Simulation summary

formula	space group	system	functional	strain-induced change in total energy [meV/atom]	mean in-plane normal stress in the tension-positive convention [GPa]
NbSn₂	Fddd	+1.6% biaxial strain in the (001) plane	PET-OMat-S (machine-learned potential)	6.768	2.852